First-principles data

Formula  Space group  Method  Heat of formation [eV/atom]  expt.
Ag3 S6 Ta1 Ti1  P3  r²SCAN+rVV10  -0.74  -
Ba1 Cs1 O4 Ta1  P4/nmm  r²SCAN+rVV10  -3.01  -
rutile tantalum dioxide  P42/mnm  r²SCAN  -2.81  -
ZrSi (zirconium monosilicide)  Pnma  r²SCAN  -0.98  ZrSi (FeB type, Pnma): formation enthalpy = -37 kcal/mol, or -0.802 eV/atom (298 K)
Ti2Ge  P4/nmm  r²SCAN  -0.65  -
Hf7 N10 Sc1  Pm  r²SCAN  -1.88  -
Fe1 La2 Li1 O6  R-3  r²SCAN+rVV10  -2.85  -
In2 Si3 Te1 Zr2  P21/m  r²SCAN+rVV10  -0.58  -
As2 Si3 Te1 Ti3  Pmmn  r²SCAN  -0.65  -
S1 Si3 Zr2  Cmcm  r²SCAN  -1.00  -
O5 Se1 Y4  P-3m1  r²SCAN  -3.61  -
B3 Mg1 Ni9 Tb2 Zn3  P6/mmm  r²SCAN  -0.48  -